Simulation summary

ferroelectric t-PbTiO3(001) (P4mm) between (001)-oriented platinum plates with no voltage across them, 17 cation planes thick, ending in TiO2, fcc Pt strained to fit the film, abrupt single-domain model, with Hf in place of all the outermost cations at its top interface, polarized away from the top interface; PBEsol on r2SCAN+rVV10 geometries (remark: not checked against measurements); Ez in the film (+z along the out-of-plane polarization): -0.3 MV/cm
(0001)-oriented wurtzite GaN between short-circuited (110)-oriented MoSi2 electrodes, 8 cation planes thick, tetragonal MoSi2 strained to fit the film, single domain; LDA on r2SCAN+rVV10 geometries (remark: not checked against measurements; the electrode is strained by up to 5.8%; an electrode reconstructed; an interface reacted); Ez in the film (+z along the out-of-plane polarization): 3.2 MV/cm